Formula & Symmetry & System & Functional & Cl–Ga separation averaged over 2 neighbours of the defect's chlorine atom (64-site supercell, single-k-point sampling) [Å] \\
\hline
zinc-blende GaAs & No. 216 & point defect Cl$_\text{As}$, orthorhombic C_2v center, charge q = 0 & RPBE at r2SCAN's lattice & 2.431 \\